Compound	Symmetry	Case	Method	Remark	Result
α-cristobalite GeO2	P41212	(001) surface, 11.0 Å film	r2SCAN meta-GGA	doubtful: it includes the strain energy of another functional's geometry	surface energy 1.66 J/m²
trigonal PtSSe	P3m1	isolated sheet, 5-layer	DFT-LDA	doubtful	work function 4.70 eV
orthorhombic yttrium chromite	-	(100) facet, film 8.3 angstroms in thickness	DFT (PBEsol)	not the ground state	mean distance to the nearest neighbour 1.976 Å; distance between the film's outermost nuclei 7.297 Å; shortest distance between two atoms 1.860 Å
monoclinic Cd$_{3}$Hg$_{3}$Se$_{2}$STe$_{3}$	Cm	neutral antisite tellurium on the mercury sublattice (Te$_{\mathrm{Hg}}$) (site 2 of 2), 36 atoms per supercell	r2SCAN meta-GGA	doubtful	net spin moment of the cell 0.000 μB